Compound	Symmetry	Case	Functional	Remark	Result
ZrAgScS₄	Imma, No. 74	V_Zr⁰ defect, vs. pure elements, 28 atoms/cell	r2SCAN+rVV10	doubtful: it includes the strain energy of another functional's geometry	ΔE_f 9.61 eV
GaMo₂C MAX phase	P6₃/mmc, No. 194	-	PET-MAD-S 1.6 (machine-learned potential)	-	V/N 13.3 A^3/atom
Al₃ZnSc₃Ge₂	P-62m, No. 189	-	MACE-MPA-0 (machine-learned potential)	-	wavenumber of the lowest-lying optical phonon at the Brillouin zone centre (negative if imaginary) 114.5 cm-1
Pt3NiAl2	C2/m	Ir substituting for Pt (next to 6 Al, 2 Ni and 4 Pt), 1 in 18	PBEsol	-	N(E) within ~0.4 eV of E_F 0.439 states/eV per atom
AlZnNb₄C₂	P-6m2, No. 187	O_C defect, 1 out of 8	r²SCAN	-	cell length a 3.121 Å; unit cell dimension c 13.78 Å; average distance from the dopant site to its 6 nearest neighbors 2.210 Å; relative change in mean atomic volume -0.443 %
(110)-oriented AgAuMg₂ surface	Fm-3m, No. 225	d_slab = 9.2 Å	HSEsol	-	N(E) within ~0.2 eV of E_F 0.308 states/eV per atom
Ta₅Hf₂C₇	R-3m, No. 166	-	MACE-MPA-0 (machine-learned potential)	-	elastic stiffness constant C44 246.1 GPa; Voigt-Reuss-Hill Poisson ratio ν_VRH 0.239
ordered Ge₂.₅Si₂.₅C	P3m1, No. 156	V_Si⁰ defect (next to 4 Si), vs. pure elements, 36 atoms/cell	HSE06	doubtful: it includes the strain energy of another functional's geometry	ΔE_f 3.00 eV
NiSe₆F₂	C2/m, No. 12	-	N12-SX	-	theoretical electronic band gap 1.94 eV
(001)-oriented CrAgBaTe₃ surface	P2₁/m, No. 11	d_slab = 9.5 Å	HSE06	-	theoretical electronic band gap 0.00 eV
(10-10)-oriented Ga₃IrY₂ surface	P6₃/mmc, No. 194	d_slab = 4.7 Å	HSE06	-	work function Φ 2.96 eV
AgTeCl₆	Fm-3m, No. 225	-	PET-MAD-S 1.6 (machine-learned potential)	-	Voigt-Reuss-Hill Poisson ratio ν_VRH 0.382; longitudinal acoustic velocity (polycrystalline average) 3.974 km/s; polycrystalline transverse sound velocity 1.737 km/s; Debye temperature Θ_D from the average sound velocity 182.1 K
InGaAl4Se6	Cm	-	SevenNet-0+D3(BJ) (machine-learned potential)	-	heat of formation -0.61 eV/atom
(100)-oriented Al₂La₂Ge surface	Cmcm, No. 63	d_slab = 6.1 Å	r²SCAN	-	theoretical electronic band gap 0.00 eV
MgPb4Se5	C2/m	(100) surface, 12.2 Å film	HSE06	-	CBM depth below vacuum 3.18 eV
Ti₃Ge	Cmcm, No. 63	-	LDA	-	N(E) within ~0.2 eV of E_F 0.907 states/eV per atom; shear modulus (VRH average) 59.89 GPa; VRH Young's modulus 157.5 GPa; Voigt-Reuss-Hill Poisson ratio ν_VRH 0.315; longitudinal acoustic velocity (polycrystalline average) 6.103 km/s; polycrystalline transverse sound velocity 3.171 km/s
(10-10)-oriented BiGaTe₂ surface	R-3m, No. 166	d_slab = 7.6 Å	LDA	-	valence band maximum below the vacuum level 4.91 eV
(001)-oriented Cu₅CoY₆ surface	Immm, No. 71	d_slab = 21.6 Å	BEEF-vdW	-	N(E) within ~0.2 eV of E_F 0.819 states/eV per atom
TaCo2NiSi5	P3m1	(11-20) surface, 3.8 Å film	PBEsol	-	surface energy γ 2.07 J/m²
(11-20)-oriented ordered Ga₀.₅Al₀.₅As surface	P-3m1, No. 164	d_slab = 5.6 Å	PBEsol	-	theoretical electronic band gap 0.00 eV
(100)-oriented Ni₃Rh surface	I4/mmm, No. 139	d_slab = 3.5 Å	PBEsol	-	work function Φ 5.11 eV
AcCsTe₂	R-3m, No. 166	Sb_Te defect, dopant: Sb, 12.5%	r2SCAN+D3(BJ)-ATM	-	total magnetization of the cell 1 μ_B; maximum local spin moment 0.528 μ_B
TaTi2Si3	P2/m	neutral Si vacancy (next to 4 Si, 4 Ta and 4 Ti), 36-atom cell, from the pure elements	r²SCAN	-	ΔE_f 1.78 eV
ordered Al₀.₆₂₅In₀.₃₇₅Se	Cm, No. 8	-	HSE06+D3	-	energy of mixing ΔE_mix (reference states: InSe and AlSe, both in space group P63/mmc) -2.632 meV atom⁻¹
Mg₅P₈	C2/m, No. 12	V_P⁰ defect (site 3 of 3), P-rich case, periodic cell with 26 atoms	r²SCAN	-	ΔE_f 1.72 eV
ordered Cs₀.₅Rb₀.₅BrF	I4mm, No. 107	Ba_Rb defect, 1 out of 5	HSE06	-	cell length a 4.189 Å; unit cell dimension c 20.63 Å; average distance from the dopant site to its 5 nearest neighbors 2.612 Å; relative change in mean atomic volume 0.977 %
Ni6Ga8Al	R-3	-	MACE-MPA-0 (machine-learned potential)	-	heat of formation -0.43 eV/atom
ScLaP₂	R-3m, No. 166	-	OFR2	doubtful: it includes the strain energy of another functional's geometry	heat of formation -1.61 eV/atom
Tl2S2Te	Cmc21	(110) surface, 5.9 Å film	HSE06	-	valence band maximum below the vacuum level 4.87 eV
Fr2PtH2	I4/mmm	(100) surface, 6.6 Å film	r²SCAN	-	work function Φ 2.40 eV
NiPtTa₄	-	film with its surfaces parallel to the (101) planes, ca. 8 Å thick, outermost nickel exchanged for cobalt	HSE06	-	N(E) within ~0.2 eV of E_F 0.655 states/eV per atom
Al₃AuY₃Ge₂	P31m, No. 157	Lu_Y defect, 1 out of 9	r²SCAN	-	N(E) within ~0.4 eV of E_F 0.412 states/eV per atom